Calculated properties

Compound  System  Functional  Remark  Result
initially bare amorphous HfO2, with O replaced by 2 F at 0.8 per nm²  recoil ejection of Hf from the surface, kick along the outward normal to the Hf atom, which has 5 Hf-O and 1 Hf-F bonds to the surface and lies 1.08 Å below the highest atom, 1.19 nm² cell at 0 K, one trajectory after a recoil of 19.77 eV, the departing fragment being the kicked atoms with any ligands that hung on them, less any that have broken away  r2SCAN molecular dynamics  a learned potential made the glass  rise of the departing fragment (at 12.97 fs) 0.59 Å; rise of the departing fragment (at 23.71 fs) 1.03 Å; rise of the departing fragment (at 37.94 fs) 1.56 Å; rise of the departing fragment (at 51.05 fs) 2.01 Å; rise of the departing fragment (at 67.38 fs) 2.55 Å; rise of the departing fragment (at 84.94 fs) 3.04 Å
fluorinated wurtzite ZnO(0001), with 5.6 bridging F per nm²  recoil ejection of Zn from the surface, kick along the outward normal to the Zn atom, which has 3 Zn-O and 2 Zn-F bonds to the surface and lies 1.10 Å below the highest atom, 1.08 nm² cell at 0 K, one trajectory after a recoil of 5.727 eV, the departing fragment being the kicked atoms with any ligands that hung on them, less any that have broken away  r2SCAN molecular dynamics  -  rise of the departing fragment (at 14.23 fs) 0.57 Å; rise of the departing fragment (at 26.84 fs) 1.01 Å; rise of the departing fragment (at 44.58 fs) 1.50 Å; rise of the departing fragment (at 71.58 fs) 2.00 Å; rise of the departing fragment (at 119.58 fs) 2.52 Å; rise of the departing fragment (at 173.58 fs) 3.02 Å
Ru(0001), with a full layer of H in fcc hollows  recoil ejection of RuH from the surface, kick along the outward normal to the group RuH as a whole with ligands that it shared with its neighbours, which has 9 Ru-Ru, 2 Ru-H and 2 H-Ru bonds to the surface and whose Ru lies 1.04 Å below the highest atom, 1.01 nm² cell at 0 K, one trajectory after a recoil of 8.631 eV, the departing fragment being the kicked atoms with any ligands that hung on them, less any that have broken away  r2SCAN molecular dynamics  -  rise of the departing fragment (at 13.99 fs) 0.55 Å; rise of the departing fragment (at 27.19 fs) 1.02 Å; rise of the departing fragment (at 42.59 fs) 1.53 Å; rise of the departing fragment (at 59.77 fs) 2.04 Å; rise of the departing fragment (at 79.57 fs) 2.53 Å; rise of the departing fragment (at 105.97 fs) 3.03 Å